Computed values

formula, symmetry, case, functional, remark, result, expt.
rhombohedral graphite (C), R-3m, "sheet, 2 layers", r2SCAN+rVV10, doubtful, work function 4.36 eV, "C (graphene): work function 4.5 eV (monolayer, pristine, undoped)"
TiTaNbC3, Imm2, "(010) surface, 8.9 Å film", PBE, -, work function 3.65 eV, -
ordered In0.5Al0.5P0.25As0.75(010) slab, Cm, film 8.2 angstroms in thickness, PBEsol, -, surface energy γ 0.67 J m-2, -
Cd3ZnSe2Te2, Cm, "(010) surface, 4.4 Å film", PW91, -, CBM depth below vacuum 3.39 eV, -